Simulation summary

LaYAg in #107 by r2SCAN meta-GGA -> electrons per atom (filled shells, Ag 4d) 9.7, band centre from the Fermi level (filled shells, Ag 4d) -5.11 eV
SrPt2Zn5 in #71 by r2SCAN meta-GGA -> interband ε2 (3 eV) 6.5, interband ε2 (5 eV) 4.5